Simulation summary

We ran LDA on Mo2SSe2Te (space group P3m1) and found that its volume is 19.8 Å³/atom. We ran GW (G₀W₀@PBE) on thortveitite-type indium disilicate and found that its computed smallest direct gap is 4.979 eV. Measurements on unstrained BN (hexagonal (α-BN), P63/mmc) find a band gap of 6.0 eV (approximate). We ran GW (G₀W₀@PBE) on h-boron nitride (under biaxial strain of -1.5% in the (0001) plane) and found that its computed band gap is 5.24 eV. We ran PBEsol on Zn2HgS3 (space group P3m1) ((0001) biaxial strain, ε∥ = +1%, ε⊥ = 0) and found that its computed band gap is 0.38 eV.